Simulation summary

We ran ωB97X-D3(BJ) on the gas-phase silylation Ni(CH2CHCH2)Cp + SiH4 → Ni(SiH3)Cp + CH3CHCH2 and found that its d(Ni–Si) of the new bond in the first product is 2.32 angstrom, its Mayer bond order (MBO) of the newly formed Ni–Si bond in the first product is 0.95, its partial atomic charge (Hirshfeld) on Ni in product 1 is 0.20 e, its new H–C bond length in the second product is 1.10 angstrom and its Mayer bond order of the new H-C bond in the second product is 0.96.